Calculated properties

With HSE06, we obtain for LuHfN (space group P-6m2, no. 187) (in the unit cell of ScHfN) a N(E) within ~0.2 eV of E$_{F}$ of 0.243 states/eV per atom.